cubic TiRh2In (Fm-3m, cubic) / DFT (LDA) / density of states within about 0.2 eV of the Fermi level 0.912 states/eV per atom / mean Fermi velocity 2.471 10⁵ m/s
tetragonal RuNi (P4/mmm, tetragonal) / DFT-PBE / density of states within about 0.2 eV of the Fermi level 1.424 states/eV per atom / Drude plasma energy (mean over directions) 7.265 eV / Drude plasma energy (in the basal plane) 7.465 eV / Drude plasma energy (along c) 6.849 eV / resistivity times mean free path, ρλ (mean over directions) 4.516 10⁻¹⁶ Ω m² / resistivity times mean free path, ρλ (in the basal plane) 4.461 10⁻¹⁶ Ω m²
rhombohedral Ta2Nb3 (R-3m, rhombohedral), using the Ta2Mo3 cell parameters / DFT-PBE / density of states within about 0.2 eV of the Fermi level 1.177 states/eV per atom
cubic RuCu2Al (F-43m, cubic), using the NiCu2Al cell parameters / DFT-PBEsol (remark: doubtful) / density of states within about 0.2 eV of the Fermi level 0.325 states/eV per atom
GaAlSb2 (C222) / DFT-PBEsol / density of states within about 0.2 eV of the Fermi level 0.368 states/eV per atom / mean Fermi velocity 10.41 10⁵ m/s / Drude plasma energy (mean over directions) 7.625 eV / resistivity times mean free path, ρλ (mean over directions) 10.61 10⁻¹⁶ Ω m²
hexagonal LaAuGe (P6_3mc, hexagonal), +1.6% uniaxial strain parallel to [0001] / revPBE (remark: doubtful) / density of states within about 0.2 eV of the Fermi level 0.310 states/eV per atom
tetragonal CaNi2Si2 (I4/mmm, tetragonal) / DFT-PBEsol / density of states within about 0.2 eV of the Fermi level 0.580 states/eV per atom / Drude plasma energy (mean over directions) 5.425 eV / Drude plasma energy (in the basal plane) 5.436 eV / Drude plasma energy (along c) 5.402 eV / resistivity times mean free path, ρλ (mean over directions) 9.419 10⁻¹⁶ Ω m² / resistivity times mean free path, ρλ (in the basal plane) 8.735 10⁻¹⁶ Ω m²
cubic Ni3Ge (Pm-3m, cubic), using the Ni3Sn cell parameters / LDA+SOC (remark: doubtful: the average over energy may be far from the value at the Fermi level itself, and can even change the other way) / density of states within about 0.2 eV of the Fermi level 0.707 states/eV per atom
TaVMoC2 (R3m) / DFT-PBE / density of states within about 0.2 eV of the Fermi level 0.619 states/eV per atom
Pt (Fm-3m) / PBEsol+SOC / density of states within about 0.2 eV of the Fermi level 1.581 states/eV per atom / mean Fermi velocity 4.060 10⁵ m/s
B2 YAu (Pm-3m) / PW91 / density of states within about 0.2 eV of the Fermi level 0.603 states/eV per atom / mean Fermi velocity 6.118 10⁵ m/s / Drude plasma energy (mean over directions) 5.364 eV / resistivity times mean free path, ρλ (mean over directions) 11.95 10⁻¹⁶ Ω m²
PtCu2Al (Fm-3m) / DFT-r2SCAN / density of states within about 0.2 eV of the Fermi level 0.302 states/eV per atom / mean Fermi velocity 10.83 10⁵ m/s
NiAs-type PtSn / DFT-PBEsol / density of states within about 0.2 eV of the Fermi level 0.366 states/eV per atom / mean Fermi velocity 9.683 10⁵ m/s / Drude plasma energy (mean over directions) 7.295 eV / Drude plasma energy (in the basal plane) 7.961 eV / Drude plasma energy (along c) 5.737 eV / resistivity times mean free path, ρλ (mean over directions) 10.07 10⁻¹⁶ Ω m²
D019 Ni3Sn / DFT-PBEsol (remark: doubtful) / density of states within about 0.2 eV of the Fermi level 0.588 states/eV per atom
tetragonal ScAg2 (I4/mmm, tetragonal), using the ScCu2 cell parameters / DFT-r2SCAN / density of states within about 0.2 eV of the Fermi level 0.293 states/eV per atom / mean Fermi velocity 6.107 10⁵ m/s
L12 AuCu3, at a pressure of 8 GPa / DFT (LDA) / density of states within about 0.2 eV of the Fermi level 0.258 states/eV per atom
BaLi (Pm-3m) / DFT-r2SCAN / density of states within about 0.2 eV of the Fermi level 1.273 states/eV per atom / mean Fermi velocity 4.179 10⁵ m/s / Drude plasma energy (mean over directions) 3.957 eV / resistivity times mean free path, ρλ (mean over directions) 13.83 10⁻¹⁶ Ω m²
trigonal NbAl (P-3m1, trigonal) / DFT-PBEsol / density of states within about 0.2 eV of the Fermi level 0.704 states/eV per atom / mean Fermi velocity 4.024 10⁵ m/s
cubic RhMg (Pm-3m, cubic), using the RhAl cell parameters / DFT-PBE (remark: doubtful) / density of states within about 0.2 eV of the Fermi level 0.566 states/eV per atom / mean Fermi velocity 6.417 10⁵ m/s
rhombohedral Mg3In2 (R-3m, rhombohedral) / DFT-PBE / density of states within about 0.2 eV of the Fermi level 0.469 states/eV per atom
trigonal CuRu3Al2 (P-3m1, trigonal) / PW91 / density of states within about 0.2 eV of the Fermi level 1.130 states/eV per atom
delta-titanium nitride / WC / density of states within about 0.2 eV of the Fermi level 0.406 states/eV per atom / mean Fermi velocity 7.241 10⁵ m/s
cubic CuMgPdSn (F-43m, cubic) / DFT-PBEsol / density of states within about 0.2 eV of the Fermi level 0.247 states/eV per atom / mean Fermi velocity 11.06 10⁵ m/s / shear modulus (Hill average) 31.00 GPa / Young's modulus (Hill average) 85.05 GPa / elastic constant C11 123.4 GPa / elastic constant C12 104.2 GPa
tetragonal hafnium trialuminide (HfAl3) (I4/mmm, tetragonal), using the TiAl3 cell parameters / DFT-PBE / density of states within about 0.2 eV of the Fermi level 0.306 states/eV per atom / mean Fermi velocity 6.457 10⁵ m/s